crystal, symmetry, case, method, "near-Fermi-level density of states (DOS, window half-width ≈ 0.2 eV) [states/eV per atom]"
YbCuAs2 (100) surface, P4/nmm, 3.9-Å-thick slab, HSE06, 0.217